We ran DD-RSH-CAM on H on F's site in CaF2 (space group Fm-3m) and found that its d_NN(H–F) at q = +2 is 1.10 Å, its H off-site displacement, q = +2 is 1.44 Å, its d_NN(H–Ca) at q = 0 is 2.37 Å, its H off-site displacement, q = 0 is 0.01 Å, its d_NN(H–Ca) at q = -2 is 2.46 Å and its H off-site displacement, q = -2 is 2.23 Å.

When a substitutional hydrogen impurity at the fluorine site in rutile magnesium fluoride is calculated with DD-RSH-CAM, the d_NN(H–F) at q = +2 is 1.07 Å, the H off-site displacement, q = +2 is 2.08 Å, the d_NN(H–Mg) at q = 0 is 1.99 Å and the H off-site displacement, q = 0 is 0.01 Å.